First-principles data

| Compound | Space group | Theory | Result |
|---|---|---|---|
| tetragonal La2RhIrB2N2 | #115 | PBEsol + SOC | plasma energy (a) 3.5 eV; plasma energy (c) 3.3 eV |
| gasparite-(La) (lanthanum orthoarsenate) | - | DFT (r2SCAN) | strongest infrared line 773 cm-1; strongest infrared line's intensity 675 km/mol; total infrared intensity 3994 km/mol; highest polar longitudinal frequency 911 cm-1 |
| monoclinic MnGa2MoO6 | #15 | r2SCAN+U | mean phonon frequency (Mn) 189 cm-1; mean phonon frequency (Ga) 249 cm-1; mean phonon frequency (Mo) 242 cm-1; mean phonon frequency (O) 453 cm-1 |
| tetragonal Ga2TeSe2 | #109 | r2SCAN+rVV10 and r2SCAN | mean longitudinal polar phonon 25 meV |